With transition-state theory on HSE06-D3(BJ)//r²SCAN+rVV10, we obtain for the reaction SiH4 → SiH3* + H* on bare Si0.5Ge0.5(100), with buckled dimers (p(2×2)) (1.22 nm² cell, gas at 10 Pa) (remark: r2SCAN+rVV10 missed its lab check on sticking probabilities; a lower path may exist; one random arrangement of the alloy) an Arrhenius activation energy for reaction from the adsorbed state (250 °C) of 0.46 eV, a log10[k(250 °C)/s⁻¹] for the adsorbed precursor state reacting of 7.7, a decadic logarithm of the reverse reaction rate constant, k in s⁻¹, at 250 °C of -5.6 and a log10 γ (γ = reaction probability per collision) at 250 °C of -2.6.
With transition-state theory on r²SCAN+rVV10, we obtain for the reaction MoOF4 → MoF4* + O* at a full inhibitor layer of bis(dimethylamino)dimethylsilane (bound by SiMe2(NMe2)2 → SiC4H12N* + C2H6N*; 1.3 per nm²), less one molecule per cell, on bare tungsten(110) (lateral cell area 1.48 nm², under 10 Pa of gas) (remark: not checked against measurements; with estimated vibrations) an Arrhenius activation energy for reaction from the adsorbed state (400 °C) of 0.02 eV, a base-10 logarithm of the Arrhenius A factor for reaction from the adsorbed precursor state in s⁻¹ at 400 °C of 13.2, a log10[k(400 °C)/s⁻¹] for the adsorbed precursor state reacting of 13.1, a decadic logarithm of the reverse reaction rate constant, k in s⁻¹, at 400 °C of 5.9 and a log10 γ (γ = reaction probability per collision) at 400 °C of 0.0.
With transition-state theory on optB88-vdW//r²SCAN+rVV10, we obtain for the reaction HfCp(OMe)3 → Hf(OMe)3* + C5H5* (HfCp(OMe)3 = (cyclopentadienyl)trimethoxohafnium) on bare Cu(111) (0.88 nm² cell, gas at 10 Pa) (remark: r2SCAN+rVV10 missed its lab check on sticking probabilities; crowded by its periodic images; with estimated vibrations) an Arrhenius activation energy for reaction from the adsorbed state (250 °C) of 0.79 eV, a log10[k(250 °C)/s⁻¹] for the adsorbed precursor state reacting of 5.0, a decadic logarithm of the reverse reaction rate constant, k in s⁻¹, at 250 °C of 2.8 and a log10(forward TOF / s⁻¹) at 250 °C, without the back reaction of -1.7.
Calculations on the reaction NH2* + AcOH → OAc* + NH3 (AcOH = acetic acid) on NH₂/NH-terminated amorphous Si₃N₄ (4.3 NH₂/nm², 4.3 NH/nm²) (lateral cell area 1.16 nm², under 10 Pa of gas) with transition-state theory on rev-vdW-DF2//r²SCAN+rVV10 (remark: this method missed its lab check on sticking probabilities; an unconfirmed saddle; its edge-sharing tetrahedra may be unusually reactive; one patch of a glass that a learned potential made; the slab has a lower form; with estimated vibrations) yield an Arrhenius activation energy for reaction from the adsorbed state (250 °C) of 0.84 eV, a log10[k(250 °C)/s⁻¹] for the adsorbed precursor state reacting of 5.2, a decadic logarithm of the reverse reaction rate constant, k in s⁻¹, at 250 °C of 4.8 and a log10 γ (γ = reaction probability per collision) at 250 °C of -4.7.
With transition-state theory on optB88-vdW//r²SCAN+rVV10, we obtain for the reaction Hf(NMe2)4 → C8H23HfN4* + H* (by C-H scission; Hf(NMe2)4 = tetrakis(dimethylamido)hafnium) at a full inhibitor layer of butanal (bound by butanal → C4H7O* + ½ H2; 3.8 per nm²), less one molecule per cell, on bare ruthenium(0001) (lateral cell area 1.57 nm², under 10 Pa of gas) (remark: not checked against measurements; with estimated vibrations) an Arrhenius activation energy for reaction from the adsorbed state (250 °C) of 0.47 eV, a log10[k(250 °C)/s⁻¹] for the adsorbed precursor state reacting of 8.5, a decadic logarithm of the reverse reaction rate constant, k in s⁻¹, at 250 °C of 7.8 and a log10 γ (γ = reaction probability per collision) at 250 °C of -5.7.
Calculations on the reaction O-H* + Ru(tmm)(CO)3 → O-Ru(CO)3(tmm·H)* (Ru(tmm)(CO)3 = tricarbonyl(trimethylenemethane)ruthenium) at a full inhibitor layer of methanesulfonic acid (bound by MeSO3H + OH* → CH3SO3* + H2O; 3.4 per nm²), less one molecule per cell, on amorphous SiO₂ with 4.1×10¹⁴ OH/cm² (lateral cell area 1.45 nm², under 10 Pa of gas) with transition-state theory on HSE06-D3(BJ)//r²SCAN+rVV10 (remark: not checked against measurements; from a constrained structure, not a true saddle; one patch of a glass that a learned potential made; the slab has a lower form; with estimated vibrations) yield an Arrhenius activation energy for reaction from the adsorbed state (250 °C) of 1.50 eV, a log10[k(250 °C)/s⁻¹] for the adsorbed precursor state reacting of -2.5, a decadic logarithm of the reverse reaction rate constant, k in s⁻¹, at 250 °C of 6.5 and a log10(forward TOF / s⁻¹) at 250 °C, without the back reaction of -8.5.
Calculations on the reaction MoO2Br2 → MoOBr2* + O* at a full inhibitor layer of acetylacetone (enol) (bound by Hacac → C5H7O2* + ½ H2; 3.3 per nm²) on bare molybdenum(110) (lateral cell area 1.54 nm², under 10 Pa of gas) with transition-state theory on optB88-vdW//r²SCAN+rVV10 (remark: not checked against measurements; from a constrained structure, not a true saddle; the adsorbed precursor is ionized, so this holds only at about one per cell; the top may be a constrained point on the way into the layer; with estimated vibrations) yield an Arrhenius activation energy for reaction from the adsorbed state (400 °C) of 0.76 eV, a log10[k(400 °C)/s⁻¹] for the adsorbed precursor state reacting of 6.7 and a log10(forward TOF / s⁻¹) at 400 °C, without the back reaction of -0.7.
Calculations on the reaction O-H* + HfCp(NMe2)3 → O-Hf(C5H5)(NMe2)2* + HNMe2 (HfCp(NMe2)3 = (cyclopentadienyl)tris(dimethylamido)hafnium) at a full inhibitor layer of acetylacetone (enol) (bound by Hacac + OH* → C5H7O2* + H2O; 3.3 per nm²) on amorphous HfO₂ with 6.7×10¹⁴ OH/cm² (lateral cell area 1.19 nm², under 10 Pa of gas) with transition-state theory on HSE06-D3(BJ)//r²SCAN+rVV10 (remark: not checked against measurements; a higher saddle may lie on the way; a surface atom is drawn up, over an unknown barrier; an unconfirmed saddle; one patch of a glass that a learned potential made; with estimated vibrations) yield an Arrhenius activation energy for reaction from the adsorbed state (250 °C) of 2.34 eV, a log10[k(250 °C)/s⁻¹] for the adsorbed precursor state reacting of -14.5, a decadic logarithm of the reverse reaction rate constant, k in s⁻¹, at 250 °C of 5.9 and a log10 γ (γ = reaction probability per collision) at 250 °C of -27.2.
With transition-state theory on r²SCAN+rVV10, we obtain for the reaction CH3S* + H2 → MeSH + H* at a full inhibitor layer of methanethiol (bound by MeSH + OH* → CH3S* + H2O; 4.5 per nm²) on amorphous Al₂O₃ with 7.2×10¹⁴ OH/cm² (lateral cell area 1.11 nm², under 10 Pa of gas) (remark: this method missed its lab check on layers' densities and losses; one patch of a glass that a learned potential made; the slab has a lower form) an Arrhenius activation energy for reaction from the adsorbed state (250 °C) of 1.50 eV, a base-10 logarithm of the Arrhenius A factor for reaction from the adsorbed precursor state in s⁻¹ at 250 °C of 10.4, a log10[k(250 °C)/s⁻¹] for the adsorbed precursor state reacting of -4.1, a decadic logarithm of the reverse reaction rate constant, k in s⁻¹, at 250 °C of 4.3, an Arrhenius activation energy for desorption of the gaseous product at 250 °C of 0.53 eV and a log10 of the frequency factor for desorption of the gaseous product in s⁻¹ at 250 °C of 15.8.
Calculations on the reaction H2 → H* + H* on bare C54 TiSi₂(001) surface (lateral cell area 1.57 nm², under 10 Pa of gas) with transition-state theory on rev-vdW-DF2//r²SCAN+rVV10 (remark: r2SCAN+rVV10 missed its lab check on barriers; the slab has a lower form) yield an Arrhenius activation energy for reaction from the adsorbed state (250 °C) of 0.31 eV, a log10[k(250 °C)/s⁻¹] for the adsorbed precursor state reacting of 9.5, a decadic logarithm of the reverse reaction rate constant, k in s⁻¹, at 250 °C of 9.2 and a log10 γ (γ = reaction probability per collision) at 250 °C of -2.4.
With transition-state theory on optB88-vdW//r²SCAN+rVV10, we obtain for the reaction O-H* + Ru(tmm)(CO)3 → O-Ru(CO)3(tmm·H)* (Ru(tmm)(CO)3 = tricarbonyl(trimethylenemethane)ruthenium) at a full inhibitor layer of butanethiol (bound by BuSH + OH* → C4H9S* + H2O; 3.1 per nm²) on amorphous Ta₂O₅ with 4.7×10¹⁴ OH/cm² (lateral cell area 1.27 nm², under 10 Pa of gas) (remark: not checked against measurements; one patch of a glass that a learned potential made; the slab has a lower form; with estimated vibrations) an Arrhenius activation energy for reaction from the adsorbed state (250 °C) of 1.55 eV, a log10[k(250 °C)/s⁻¹] for the adsorbed precursor state reacting of -2.3, a decadic logarithm of the reverse reaction rate constant, k in s⁻¹, at 250 °C of -0.2 and a log10(forward TOF / s⁻¹) at 250 °C, without the back reaction of -8.6.
With transition-state theory on r²SCAN+rVV10, we obtain for the reaction [C4H9O3P]H* + Hf(NMe2)4 → [C4H9O3P]Hf(NMe2)3* + HNMe2 (Hf(NMe2)4 = tetrakis(dimethylamido)hafnium) at a full inhibitor layer of butylphosphonic acid (bound by BuPO3H2 → PC4H10O3* + ½ H2; 5.6 per nm²), less one molecule per cell, on clean (100) surface of TiN (lateral cell area 1.78 nm², under 10 Pa of gas) (remark: not checked against measurements; an unconfirmed saddle; with estimated vibrations) an Arrhenius activation energy for reaction from the adsorbed state (250 °C) of 1.42 eV, a base-10 logarithm of the Arrhenius A factor for reaction from the adsorbed precursor state in s⁻¹ at 250 °C of 7.8, a log10[k(250 °C)/s⁻¹] for the adsorbed precursor state reacting of -5.9, a decadic logarithm of the reverse reaction rate constant, k in s⁻¹, at 250 °C of 12.3 and a log10 γ (γ = reaction probability per collision) at 250 °C of -20.4.
With transition-state theory on optB88-vdW//r²SCAN+rVV10, we obtain for the reaction MoO2Cl2 → MoO2Cl* + Cl* on bare cubic TaN(100), distorted (lateral cell area 1.54 nm², under 10 Pa of gas) (remark: r2SCAN+rVV10 missed its lab check on sticking probabilities; a higher saddle may lie on the way; a structure isn't fully relaxed; its electronic state is in doubt; the ideal slab's distortion is peculiar to this cell; the saddle may be that of another motion) an Arrhenius activation energy for reaction from the adsorbed state (250 °C) of 0.91 eV, a log10[k(250 °C)/s⁻¹] for the adsorbed precursor state reacting of 4.0 and a log10(forward TOF / s⁻¹) at 250 °C, without the back reaction of 3.8.